Computed values

At the DFT (r2SCAN) level, a Ga atom (bonded to 4 O; 2.08 Å from the defect) at an O vacancy with one H 3.9 Å away (charge -1; as H on metal; the missing O was bonded to 1 In, 2 Ga and 1 Zn; the metals nearest to the vacant site are Zn at 1.5 Å, Ga at 1.8 Å, Ga at 2.1 Å, Zn at 2.6 Å and In at 3.6 Å) in a-InGaZnO (In:Ga:Zn = 2:3:1) (remark: such values missed their lab check; a learned potential made the glass; metals trap two of the electrons, and in HSE06 such forms are almost never as stable as charge +1; the sign means little, as η is near 1) shows a C_Q(⁷¹Ga) of -25.0 MHz and a η (EFG) of 0.94. According to LAK on r²SCAN geometries, a Ga atom (bonded to 4 O; 2.82 Å from the defect) at interstitial H (charge +1; as a hydroxyl; nearest metals Zn at 2.4 Å, In at 2.5 Å, Zn at 2.6 Å, Ga at 2.8 Å and Zn at 3.5 Å) in amorphous In-Ga-Zn oxide (In:Ga:Zn = 1:3:2) (remark: such values missed their lab check; a learned potential made the glass) has a C_Q(⁷¹Ga) of 14.8 MHz. At the HSE06 on r²SCAN geometries level, a Ga atom (bonded to 5 O; 3.86 Å from the defect) at an O vacancy holding one H (charge +1; as H on metal; the missing O was bonded to 1 In and 2 Ga; nearest metals Ga at 1.7 Å, In at 2.2 Å, Ga at 2.8 Å, Ga at 3.0 Å and Ga at 3.3 Å) in indium gallium oxide (amorphous, 1 In per 5 Ga) (remark: such values missed their lab check; a learned potential made the glass; includes a lasting rearrangement of the glass; the sign means little, as η is near 1) shows a C_Q(⁷¹Ga) of 10.8 MHz. According to HSE06 on r²SCAN geometries, a Ga atom (bonded to 4 O; 3.30 Å from the defect) at an O vacancy (charge +2; the missing O was bonded to 2 Ga and 1 Zn; nearest metals Zn at 1.7 Å, Ga at 2.2 Å, Ga at 2.6 Å, Ga at 3.1 Å and Zn at 3.1 Å) in gallium zinc oxide (amorphous, 2 Ga per 1 Zn) (remark: such values missed their lab check; a learned potential made the glass; includes a lasting rearrangement of the glass) has a C_Q(⁷¹Ga) of 19.7 MHz. According to HSE06 on r²SCAN geometries, a Ga atom (bonded to 4 O; to 5 O without the defect; 2.02 Å from the defect) at an O vacancy (charge 0; the missing O was bonded to 3 Ga; nearest metals Ga at 1.4 Å, Ga at 1.6 Å, Ga at 2.0 Å, Ga at 2.8 Å and Zn at 3.1 Å) in gallium zinc oxide (amorphous, 5 Ga per 1 Zn) (remark: such values missed their lab check; a learned potential made the glass) has a C_Q(⁷¹Ga) of 16.0 MHz. According to HSE06 on r²SCAN geometries, a Ga atom (bonded to 5 O at 1.83 to 2.12 Å) in amorphous Ga-Zn oxide (Ga:Zn = 1:1) (defect-free, quenched sample 3) (remark: such values missed their lab check; a learned potential made the glass) has a C_Q(⁷¹Ga) of 14.7 MHz. According to DFT (r2SCAN), a Ga atom (with a share of the trapped electrons; neighbours O at 1.84, 1.92 and 2.01 Å; nearest metal In at 2.61 Å; 2.63 Å from the defect) at interstitial H (charge -1; as a hydroxyl; nearest metals Ga at 2.5 Å, Ga at 2.6 Å, In at 2.8 Å, Ga at 2.8 Å and Ga at 3.6 Å) in amorphous In-Ga-Zn oxide (In:Ga:Zn = 1:4:1) (remark: such values missed their lab check; a learned potential made the glass; metals trap two of the electrons, and in HSE06 such forms are almost never as stable as charge +1) has a C_Q(⁷¹Ga) of -23.7 MHz and a η (EFG) of 0.70. At the DFT (r2SCAN) level, a Ga atom (bonded to 5 O; 3.96 Å from the defect) at interstitial H (charge -1; as a hydroxyl; nearest metals Ga at 2.3 Å, Ga at 2.3 Å, Ga at 2.4 Å, Ga at 2.5 Å and Ga at 2.9 Å) in Ga₂O₃ (amorphous) (remark: such values missed their lab check; a learned potential made the glass; metals trap two of the electrons; includes a lasting rearrangement of the glass) shows a C_Q(⁷¹Ga) of -23.1 MHz and a η (EFG) of 0.25. According to DFT (r2SCAN), a Ga atom (bonded to 5 O; 2.72 Å from the defect) at an O vacancy holding two H (charge +2; as one H on metal and a hydroxyl; the missing O was bonded to 2 In and 1 Ga; nearest metals Ga at 1.9 Å, In at 2.3 Å, In at 2.4 Å, In at 3.4 Å and Ga at 3.5 Å) in indium gallium oxide (amorphous, 1 In per 2 Ga) (remark: such values missed their lab check; a learned potential made the glass; includes a lasting rearrangement of the glass) has a C_Q(⁷¹Ga) of 24.6 MHz and a η (EFG) of 0.07. According to DFT (r2SCAN), a Ga atom (bonded to 4 O at 1.81 to 1.88 Å) (the lower in coupling of 2 such) in indium gallium oxide (amorphous, 1 In per 1 Ga) (defect-free, melt-quenched sample 7) (remark: such values missed their lab check; a learned potential made the glass) has a C_Q(⁷¹Ga) of 15.5 MHz and a η (EFG) of 0.74. At the HSE06 on r²SCAN geometries level, a Ga atom (bonded to 4 O at 1.82 to 1.88 Å) (the lower in coupling of 2 such) in a-InGaZnO (In:Ga:Zn = 1:2:1) (defect-free, melt-quenched sample 7) (remark: such values missed their lab check; a learned potential made the glass) shows a C_Q(⁷¹Ga) of -21.8 MHz. According to HSE06 on r²SCAN geometries, a Ga atom (neighbours O at 1.83, 1.85 and 1.85 Å; H at 1.58 Å; nearest metal Zn at 2.95 Å; 1.58 Å from the defect) at interstitial H (charge -1; as H on metal; nearest metals Ga at 1.6 Å, Ga at 2.0 Å, Ga at 2.9 Å, In at 3.0 Å and Zn at 3.3 Å) in a-InGaZnO (In:Ga:Zn = 1:3:6) (remark: such values missed their lab check; a learned potential made the glass; usually not the lowest form at this charge) has a C_Q(⁷¹Ga) of -13.2 MHz and a η (EFG) of 0.82. According to LAK on r²SCAN geometries, a Ga atom (bonded to 4 O; 3.18 Å from the defect) at an O vacancy (charge +2; the missing O was bonded to 3 In; nearest metals In at 2.1 Å, In at 2.2 Å, In at 2.4 Å, Ga at 3.2 Å and In at 3.3 Å) in InGaZnO₄ (amorphous) (remark: such values missed their lab check; a learned potential made the glass; the sign means little, as η is near 1) has a C_Q(⁷¹Ga) of -14.8 MHz.